r2SCAN meta-GGA run on layered perovskite calcium pyroniobate in P21, no. 4 (remark: signs depend on the cell's orientation) finished: piezoelectric stress coefficient (e14) = -0.04 C/m², piezoelectric stress coefficient (e16) = 0.46 C/m², piezoelectric stress coefficient (e21) = -0.23 C/m², piezoelectric stress coefficient (e22) = 1.49 C/m², piezoelectric stress coefficient (e23) = 0.05 C/m², piezoelectric stress coefficient (e25) = 0.01 C/m²
r2SCAN with spin–orbit coupling run on ScGaO3 in P63/mmc, electrons finished: Seebeck coefficient at 900 K (doping 1e+18 per cm³) = -522 μV/K, Seebeck coefficient at 900 K (doping 1e+19 per cm³) = -326 μV/K, Seebeck coefficient at 900 K (doping 1e+20 per cm³) = -150 μV/K
r2SCAN meta-GGA run on ordered Mg0.9375Zn0.0625O in P4/mmm, no. 123, at 600 kelvin finished: frequency below which heat is carried in 100 nm grains (50%) = 218 cm-1, frequency below which heat is carried in 100 nm grains (90%) = 455 cm-1
r2SCAN meta-GGA run on Sr3Ag2Fe2O5Se2 in I4/mmm, no. 139, at 300 kelvin finished: cubic forces at classical thermal displacements percent of harmonic = 17, four phonon percent of heat carrying phonons scattering = 16, tunnelling percent of conductivity = 28
r2SCAN meta-GGA run on Cs2Ba2(CO3)3 in I213 finished: largest shear thickness coupling k2 = 0.0 %, largest clamped film e31f = 0.02 C/m², largest harvesting figure = 0.01 GPa
r2SCAN meta-GGA run on LiBiF4 in I41/a, at 300 K finished: cubic forces at classical thermal displacements percent of harmonic = 21, four phonon percent of heat carrying phonons scattering = 13, tunnelling percent of conductivity = 27
r2SCAN meta-GGA run on Cu2SnSeS2 in Cmc21, no. 36, at 300 kelvin finished: lattice thermal conductivity = 4.9 W/(m K), isotopically pure lattice thermal conductivity = 5.0 W/(m K), lattice thermal conductivity in 100 nm grains = 2.2 W/(m K), lattice thermal diffusivity = 2.7 mm²/s, isochoric heat capacity = 1.84 MJ/(m³ K), heat capacity weighted anharmonic linewidth percent of frequency = 2.9
r2SCAN meta-GGA run on Ga-jadeite (NaGaSi2O6), at 600 kelvin finished: frequency below which heat is carried (50%) = 87 cm-1, frequency below which heat is carried (90%) = 462 cm-1